UNi4Sn (F-43m): theory against experiment

Lattice constant a. Calculations give 6.945 Å with DFT-PBEsol. In the lab it is 6.984 Å (MgCu4Sn type).